First-principles data

compound, space group, functional, result
NaZr2F8, C2/m, DFT-r2SCAN, magnetization 0.089 T; spin polarisation at the Fermi level 100 %
rhombohedral GeNb₃(PO₄)₆, #146, DFT-r2SCAN, magnetization 0.025 T
BaGdO3, R-3c, DFT-r2SCAN, magnetization 0.84 T; spin polarisation at the Fermi level 100 %
tetragonal Fe-Pt-Cu compound Fe₂PtCu, #123, DFT-r2SCAN, magnetization 1.47 T; spin polarisation at the Fermi level -62 %
tetragonal Mn-Nb-Al compound Mn₂NbAl, #123, DFT-r2SCAN, magnetization 0.85 T; spin polarisation at the Fermi level 15 %
orthorhombic Y-Sc compound Y₅Sc₄, #69, DFT-r2SCAN, magnetization 0.081 T; spin polarisation at the Fermi level 34 %
Co2PdGa3, P4/mmm, DFT-r2SCAN, magnetization 0.25 T; spin polarisation at the Fermi level 4 %
LiPuAsO, P4/nmm, DFT-r2SCAN, magnetization 0.70 T; spin polarisation at the Fermi level 74 %
La2PuO6, Immm, DFT-r2SCAN, magnetization 0.18 T
Ac2PuN4, I4/mmm, DFT-r2SCAN, magnetization 0.19 T; spin polarisation at the Fermi level 100 %
monoclinic manganese iron antimonide (MnFeSb₆), #12, r2SCAN+rVV10, magnetization 0.18 T
tetragonal iron silicide (Fe₅Si), #123, DFT-r2SCAN, magnetization 2.07 T; spin polarisation at the Fermi level -23 %
trigonal thallium copper manganese bromide (TlCuMnBr₆), #149, r2SCAN+U+rVV10, magnetization 0.25 T; spin polarisation at the Fermi level -73 %
hexagonal Zr-Ir-In compound Zr₆IrIn₂, #189, DFT-r2SCAN, magnetization 0.063 T; spin polarisation at the Fermi level -18 %
α-Eu₂GeS₄, -, DFT-r2SCAN, magnetization 0.95 T
cubic PuSb₄O₁₂, #204, DFT-r2SCAN, magnetization 0.21 T